Computed values

Task: estimate the DFT (r2SCAN) result for Al5Mn2Nb in #139.
Answer: unscreened plasma energy of the conduction electrons 3.01 eV, minimum unscreened ħω_p over polarizations 2.71 eV, energy of the lowest plasmon mode 17.68 eV, opaque-surface solar absorptance α_sol 45 %, luminous transmittance T_lum for a 10 nm thin film 21 % and spectral width of the indefinite-permittivity range 0.00 eV

Task: estimate the r2SCAN+rVV10 result for PdTeY2 in #63.
Answer: unscreened plasma energy of the conduction electrons 2.76 eV, minimum unscreened ħω_p over polarizations 1.65 eV, energy of the lowest plasmon mode 14.03 eV, opaque-surface solar absorptance α_sol 56 %, luminous transmittance T_lum for a 10 nm thin film 45 % and spectral width of the indefinite-permittivity range 0.00 eV